1. TlIrNbLi [#216]: mBJ hole mass (harmonic mean over directions) 0.282 m_e